LDA on r²SCAN+rVV10 geometries predicts that a free-standing (-111) film of 6 cation layers cut from monoclinic (P21/c) Hf0.5Zr0.5O2 (Hf and Zr in alternate planes, with 2 H2O taken up on each face, doped with 1 Ge for Hf per 44 Å² cell, dopants in the outermost cation layer at the face with the higher vacuum level before doping) (remark: not checked against measurements; includes a lasting rearrangement of the host; sensitive to the arrangement of H) has a vacuum-level step of the doped film minus that of the undoped film (each as the originally higher-level face minus the other) of -0.48 eV.

HSE06 at r²SCAN's lattice gives an O vacancy neighboring the H interstitial in red copper oxide (space group Pn-3m) (charge -1, C2v symmetry, local vibrational mode: the highest of 2) a harmonic vibrational frequency (72-site supercell, single k-point) of 1336 cm⁻¹.

r²SCAN+rVV10 gives InMe3 adsorbed on Si(111), with one F on each top Si atom (coverage 0.87 per nm², intact) (remark: not checked against measurements; an idealized termination) an adsorption energy, defined as E(adsorbate/surface) − E(surface) − E(free adsorbate) of -0.36 eV.

HSE06 on r²SCAN+rVV10 geometries predicts that a 5-layer stack of InSe in AbbA BccB CaaC BccB CaaC stacking (sites lettered from the bottom, anions in capitals) (remark: not checked against measurements) has a difference in mean electrostatic potential at the atomic sites (layer 2 minus layer 1, counted from the bottom) of 14.0 mV, a difference in mean electrostatic potential at the atomic sites (layer 3 minus layer 2, counted from the bottom) of 1.1 mV, a difference in mean electrostatic potential at the atomic sites (layer 4 minus layer 3, counted from the bottom) of -0.1 mV and a difference in mean electrostatic potential at the atomic sites (layer 5 minus layer 4, counted from the bottom) of -13.7 mV.